Calculated properties

[binary-encounter-Bethe (BEB) theory on Hartree-Fock orbitals with an ωB97M-V threshold] gaseous WF2Cl, name: chlorodifluorotungsten (remark: not checked against measurements; Hartree-Fock's electronic state may differ from DFT's): total ionization cross section at an incident electron energy of 70 eV = 8.85 Å², total ionization cross section at an incident electron energy of 100 eV = 8.97 Å², total ionization cross section at an incident electron energy of 200 eV = 7.61 Å², total ionization cross section at an incident electron energy of 500 eV = 4.74 Å², total ionization cross section at an incident electron energy of 1000 eV = 2.95 Å²
[HSE06] ferroelectric LiTaO3 (space group R3c), interstitial Ni, with the pure elements as reservoirs (remark: a lower state may be missing; a hybrid suits this metal reservoir poorly; not checked against measurements): midgap formation energy = -0.51 eV, equilibrium charge state for a mid-gap Fermi level = 2 e, formation energy E_f of the defect with charge +4 for a Fermi level at the top of the valence band = -8.83 eV, formation energy E_f of the defect with charge +3 for a Fermi level at the top of the valence band = -7.45 eV, formation energy E_f of the defect with charge +2 for a Fermi level at the top of the valence band = -6.00 eV, formation energy E_f of the defect with charge +1 for a Fermi level at the top of the valence band = -1.51 eV